## β-Si3N4(0001) with 6.0 OH and 6.0 NH per nm², etch step (*N)2(*NH)SiF + HF(g) + HF(g) → (*N)(*NH)SiF2 + *NH + HF(g) (HF breaking the Si-N back bond (to *N), with a second HF as the proton's relay), 1.50 nm² cell
HSE06-D3(BJ)//r²SCAN+rVV10 with a CCSD(T) cluster correction results
remark: not checked against measurements; the surface is metastable, as it has a lower form
coadsorption energy E$_{coads}$ of both reactant molecules (negative = bound): -0.80 eV
reaction energy ΔE$_{r}$ (free reactants → free products): 0.06 eV
energy of the adsorbed products relative to the separated reactants: -0.16 eV

## Cl-terminated Ge(111) (one Cl per surface Ge atom), etch step (*Ge)3GeCl + H2O(g) + H2O(g) → (*Ge)3Ge(OH) + HCl(g) + H2O(g) (H2O replacing Cl, with a second H2O as the proton's relay), periodic slab with a lateral area of 1.25 nm²
HSE06-D3(BJ)//r²SCAN+rVV10 with a CCSD(T) cluster correction results
remark: not checked against measurements
coadsorption energy E$_{coads}$ of both reactant molecules (negative = bound): -0.40 eV
reaction energy ΔE$_{r}$ (free reactants → free products): 0.54 eV
energy of the adsorbed products relative to the separated reactants: -0.01 eV
E(both gaseous products desorbed) − E(both adsorbed): 0.55 eV

## (101) surface of α-cristobalite SiO$_{2}$ with a single-silanol density of 4.9 nm⁻², etch step (*O)2SnF2 + HF(g) + H2O(g) → (*O)SnF3···*OH + H2O(g) (HF adding across the Sn-O back bond, with H2O as the proton's relay; once the site has reacted with 1 HF; Sn in place of the reacting Si atom; the site also has a dative bond to *OH), periodic slab with a lateral area of 1.63 nm²
r²SCAN+rVV10 results
remark: not checked against measurements; a lower adsorbed state, with the proton already passed, may exist
coadsorption energy E$_{coads}$ of both reactant molecules (negative = bound): -1.61 eV

## Si(100)-(2×1) slab fully H-capped at the dimers, one H per dimer atom, etch step (*Si)2(*SiH)Si(OH) + H2O(g) + NH3(g) → (*Si)2Si(OH)2 + *SiH2 + NH3(g) (H2O breaking the Si-Si dimer bond, with NH3 as the proton's relay), lateral cell area of 1.18 nm²
r²SCAN+rVV10 results
remark: not checked against measurements
coadsorption energy of the two molecules before reaction (negative = bound): -0.96 eV
reaction energy ΔE = E(separated products) − E(separated reactants): -1.12 eV
reaction energy before product desorption, relative to the separated reactants: -1.70 eV
E$_{des}$ of the gaseous product: 0.58 eV